First-principles data

InZr₂C MAX phase (101̄0) (11.5 Å thick film) was studied in r²SCAN, where its electronic density of states near the Fermi level (within about 0.2 eV) equals 0.530 states/eV per atom.
Within PBEsol, Hf₄CN₃ (010) (space group #12) (4.8 Å thick film) is found to have an electronic density of states near the Fermi level (within about 0.2 eV) of 0.541 states/eV per atom.
The (100) surface of TaNbAsP (space group Imm2) (8.4 Å film) was studied in PBE, where its electronic density of states near the Fermi level (within about 0.2 eV) equals 0.604 states/eV per atom.
δ-titanium hydride (111) (space group #225) (7.7 Å thick film) was studied in LDA, where its electronic density of states near the Fermi level (within about 0.2 eV) equals 0.793 states/eV per atom.
A sheet of MnFeCl4 (space group C2/m) (2 layers) was studied in rev-vdW-DF2, where its electronic density of states near the Fermi level (within about 0.2 eV) equals 0.663 states/eV per atom, its spin polarization ratio near the Fermi energy equals -99.99 % and its highest spin moment of any atom equals 4.411 μB.
Co₄Fe (space group #71) was studied in vdW-DF-cx, where its electronic density of states near the Fermi level (within about 0.2 eV) equals 1.016 states/eV per atom, its spin polarization ratio near the Fermi energy equals -67.87 % and its highest spin moment of any atom equals 2.603 μB.
Within PBE, ZnCo₂Fe (110) (space group #123) (4.0 Å thick film) is found to have an electronic density of states near the Fermi level (within about 0.2 eV) of 0.922 states/eV per atom, a spin polarization ratio near the Fermi energy of -68.82 % and a highest spin moment of any atom of 2.824 μB.
Within PBE, TaCs₂Cl₆ (111) (space group #225) (18.4 Å thick film) is found to have an electronic density of states near the Fermi level (within about 0.2 eV) of 1.032 states/eV per atom.
A (112̄0)-oriented surface of TiS (titanium monosulfide) (space group #187) (8.0 Å thick film) was studied in PW91, where its electronic density of states near the Fermi level (within about 0.2 eV) equals 0.900 states/eV per atom.
L12 Co₃Ta was studied in PBEsol, where its electronic density of states near the Fermi level (within about 0.2 eV) equals 0.978 states/eV per atom and its average vF equals 2.592 10⁵ m/s.
Within PBEsol, Pb₂Rh (101) (space group #140) (8.8 Å thick film) is found to have an electronic density of states near the Fermi level (within about 0.2 eV) of 0.577 states/eV per atom.
A (100)-oriented surface of CaSb₂ (calcium diantimonide) (space group #63) (9.1 Å thick film) was studied in PBE, where its electronic density of states near the Fermi level (within about 0.2 eV) equals 0.426 states/eV per atom.
InAu (110) (space group #123) (10.7 Å thick film) was studied in PBE+rVV10L, where its electronic density of states near the Fermi level (within about 0.2 eV) equals 0.329 states/eV per atom.
NbTaVC₃ (space group #44) was studied in PBEsol, where its electronic density of states near the Fermi level (within about 0.2 eV) equals 0.437 states/eV per atom.
Within PBE, rock-salt hafnium nitride (110) (space group #225) (4.8 Å thick film) is found to have an electronic density of states near the Fermi level (within about 0.2 eV) of 0.674 states/eV per atom.
C54 titanium digermanide (010) (8.5 Å thick film) was studied in vdW-DF2, where its electronic density of states near the Fermi level (within about 0.2 eV) equals 0.581 states/eV per atom.
Within PBEsol, SnTiSe (112̄0) (space group #156) (6.7 Å thick film) is found to have an electronic density of states near the Fermi level (within about 0.2 eV) of 0.793 states/eV per atom.
Ge₃C (space group #187) was studied in PBEsol (remark: doubtful), where its electronic density of states near the Fermi level (within about 0.2 eV) equals 0.267 states/eV per atom.
Within PBE, Al₂Ti (100) (space group #65) (7.8 Å thick film) is found to have an electronic density of states near the Fermi level (within about 0.2 eV) of 0.742 states/eV per atom.
The (10-10) surface of Hf2ZrC3 (space group P-3m1) (5.7 Å film) was studied in PBE, where its electronic density of states near the Fermi level (within about 0.2 eV) equals 0.668 states/eV per atom.
MnP-type molybdenum monoarsenide (001) (12.8 Å thick film) was studied in PBE, where its electronic density of states near the Fermi level (within about 0.2 eV) equals 0.753 states/eV per atom.
Within PBEsol, the (100) surface of W2Ga5 (space group P4/mbm) (4.5 Å film) is found to have an electronic density of states near the Fermi level (within about 0.2 eV) of 0.414 states/eV per atom.
Ge₄Si₃C (space group #8) was studied in SCAN, where its electronic density of states near the Fermi level (within about 0.2 eV) equals 0.116 states/eV per atom.
A (110) surface slab of CoHf (~9 Å thick, outermost Hf replaced by Ga) was studied in PBE, where its electronic density of states near the Fermi level (within about 0.2 eV) equals 0.629 states/eV per atom, its spin polarization ratio near the Fermi energy equals -11.88 % and its highest spin moment of any atom equals 0.868 μB.